## monoclinic HfO2 [P21/c], S-S pair (S_O–S_O), charge -1, spin 1/2, on the O site with 3 Hf at a mean 2.08 Å and the O site with 3 Hf at a mean 2.08 Å, about C1 symmetry, nucleus: S with 4 Hf at 2.43 to 2.89 Å and 4 O at 2.65 to 2.74 Å, part of the defect, 2.45 Å from the atom with the most spin
HSE06 results
Voronoi spin population of the atom: 0.007 electrons
integrated p spin density inside the atomic PAW sphere: -0.001 electrons
d-projected spin magnetization within the atom's PAW sphere: 0.002 electrons

## bixbyite-structure In2O3(111) surface hydroxylated with 3.4 bridge-bonded OH per nm², reaction OH* + tBuOH → OtBu* + H2O (surface group's replacement), 1.78 nm² cell
RPBE//r2SCAN+rVV10 results
remark: not checked against measurements; the product isn't quite the equation's
energy of reaction between isolated reactants and isolated products: 0.29 eV
energy of the adsorbed products relative to the separated reactants, before desorption: 0.22 eV
E_des of the gaseous product: 0.07 eV

## 4H-SiC, Mg-Mg pair (Mg_Si–Mg_Si), on the quasi-cubic site of Si and the quasi-cubic site of Si, net spin 2 μB at charge -2 and 1 μB at charge -3
DD-r2SCAN results
remark: the spin is unsure; the pair isn't bound at some charges; such values missed their lab check
vertical emission energy for radiative electron capture at charge state -2: 1.52 eV
vertical photoionization energy for electron emission from charge state -3: 2.19 eV
vertical emission energy for radiative hole capture at charge state -3: 1.31 eV
vertical photoionisation energy for hole release from charge state -2: 1.98 eV

## bare Ta(110), Cl atom (in Cl2Ti; bonded to Ti, and to 2 Ta of the surface; one of 2 alike) of the adsorbed product of the step TiCl3* → TiCl2* + Cl* (earlier: TiCl4 dissociates at its bond to Cl), coverage 0.81 per nm²
RPBE ΔSCF on r2SCAN+rVV10 geometries results
remark: its lab check passed, but had no case like this; may be in another magnetic state; the product may have lower forms
E_B(Cl 2p3/2) (E_F = 0, calibrated to one experimental line): 199.69 eV

## reaction [As(C6H4O2)(OH)4]⁻(aq) + C6H6O2(aq) ⇌ [As(C6H4O2)2(OH)2]⁻(aq) + 2 H2O, ligand, in any protonation state: catecholate
PBE0-D3(BJ)/SMD//B3LYP-D4 with no outer waters results
remark: not checked against measurements, and ωB97M-V/SMD's mean absolute error on binding constants is 9.3 log units
logarithm of the equilibrium constant (log_10 K) at 25 °C: 6.3

## trisilylamine adsorbed on a free monolayer of WS2, coverage 0.72 per nm², intact
rev-vdW-DF2//r2SCAN+rVV10 results
remark: not checked against measurements
ΔE_ads (negative means binding): -0.48 eV

## fourth transition state in the aqueous cleavage of the Si-Ge bond of SiF3-Ge(GeH3)3 (a cluster model of SiGe) by OH⁻, 3 further explicit waters, etchant at 1 mol/L, associative path; at this point: H transfer
B3LYP-D4/C-PCM results
Si–Ge distance to the leaving group: 4.336 Å
imaginary-mode frequency ν_i (magnitude): 292 1/cm

## an O vacancy with added F near the interface of monoclinic HfO2(001) on amorphous SiO2, 0.8 Å into the monoclinic HfO2 from interface 2
HISS results
remark: one site in one model; the same calculation in HSE06 missed its lab check
+1/0 transition energy with respect to the valence-band top of monoclinic HfO2: 5.78 eV

## amorphous In-Ga-Zn-O (In:Ga:Zn = 1:3:6), O atom (bonded to 1 Ga and 2 Zn; to 1 In, 1 Ga and 1 Zn without the defect; 3.77 Å from the defect) at an O vacancy (charge +2; the missing O was bonded to 2 Ga and 2 Zn; nearest metals Zn at 2.1 Å, Ga at 2.5 Å, Zn at 2.5 Å, Ga at 3.3 Å and Ga at 3.3 Å)
HSE06 on r2SCAN geometries results
remark: such values missed their lab check; a learned potential made the glass; includes a lasting rearrangement of the glass
¹⁷O quadrupolar coupling constant C_Q: 4.77 MHz

## α-Al2O3 [R-3c], Ge-C pair (Ge_Al–C_Al), in its lowest form at each charge
HSE06 results
remark: not checked against measurements
charge-state +1 relaxation volume, Fermi level pinned to the valence band edge: 0.4 Å³
relaxation volume ΔV_rel of the +1 charge state, Fermi energy at the conduction band edge: 8.6 Å³

## β-Si3N4 (0001) surface without adsorbates, C atom (bonded to 2 H, C and Ga; one of 2 alike) of intact adsorbed GaEt3, coverage 0.67 per nm²
r2SCAN ΔSCF on r2SCAN+rVV10 geometries results
remark: its lab check passed, but had no case like this; the surface is metastable, as it has a lower form; partly dissociated, with a bond stretched by over 18%; at best metastable, as a reacted form is lower
E_B(C 1s) (adsorbate-free surface E_vac = 0, calibrated to one experimental line): 289.85 eV

## pristine aluminum (111) substrate, O atom (bonded to Ru, and to Al of the surface; one of 3 alike) of intact adsorbed RuO4, coverage 0.91 per nm²
RPBE ΔSCF on r2SCAN+rVV10 geometries results
remark: its lab check passed, but had no case like this; at best metastable, as a reacted form is lower
E_B(O 1s) (E_F = 0, calibrated to one experimental line): 529.49 eV